anti-Ruddlesden–Popper Ba4As2O (space group I4/mmm) was studied in r²SCAN+rVV10, where its crystallographic density Dx equals 5.23 g/cm³, its energy relative to competing phases equals -26 meV atom⁻¹ and its E_coh equals 4.36 eV atom⁻¹. Within GGA-PBEsol, SrHf3P4 (space group No. 166) is found to have a resistivity ρ at 300 K of 41.3 micro-ohm cm. K2Na3LiSb2 (space group R3m) was studied in r²SCAN, where its net magnetic moment μ equals 0.00 Bohr magnetons per atom. Within r²SCAN, HfTi2Sb (space group No. 82) (spin polarization neglected) is found to have a crystallographic density Dx of 8.29 g/cm³, an E_coh of 5.00 eV atom⁻¹ and a density of states at the Fermi energy of 0.672 per eV per atom.